Computed values

cubic HfPtNiZn [F4̄3m], -1% (111) biaxial strain by MS-B86bl => electronic DOS in a window of about ±0.2 eV centered on the Fermi energy 0.544 states/eV per atom, mean carrier speed at the Fermi energy 5.188 10⁵ m/s, energy relative to the unstrained structure 2.660 meV per atom, mean in-plane stress σ_∥ (positive = tensile) -2.914 GPa